{"compound": "B4C", "space_group": "Cm", "system": "Ge substituting for C (site 1 of 3), 1 in 12", "method": "GAM", "remark": "doubtful: it includes the strain energy of another functional's geometry", "substitution energy [eV]": 2.19}
{"compound": "PdNi2P(001)", "space_group": "Cmcm", "system": "9.7 Å slab", "method": "MVS", "work function Φ [eV]": 4.26}
{"compound": "InGa3PSb3", "space_group": "P1", "method": "HSE06 hybrid DFT", "mean density of states in a window of roughly ±0.2 eV centred on EF [states/eV per atom]": 0.008}
{"compound": "Li4Si2Se3S3", "space_group": "P1", "method": "HSE06 hybrid DFT", "remark": "doubtful: it includes the strain energy of another functional's geometry", "formation energy referenced to the Cmc21 phases of Li2SiS3 and Li2SiSe3 [meV atom⁻¹]": 7.126}
{"compound": "Cu2P", "system": "thin (111)-oriented layer, ≈12-Å-thick layer", "method": "GGA-PBEsol", "mean density of states in a window of roughly ±0.2 eV centred on EF [states/eV per atom]": 0.439}
{"compound": "Fr2TaOCl5", "space_group": "I4mm", "system": "Te-on-Cl substitution (TeCl) (site 2 of 2), substitution level 1/20", "method": "r2SCAN meta-GGA", "net spin magnetization integrated over the cell [μB]": 1, "max. atomic spin moment ms [μB]": 0.529}
{"compound": "Ga3AlN2As2(010)", "space_group": "Cm", "system": "5.3 Å slab", "method": "HSE06 hybrid DFT", "theoretical energy band gap [eV]": 1.44}
{"compound": "LaFe2PN", "space_group": "Cmcm", "method": "AM05", "remark": "doubtful: it includes the strain energy of another functional's geometry", "E_f [eV per atom]": -1.00}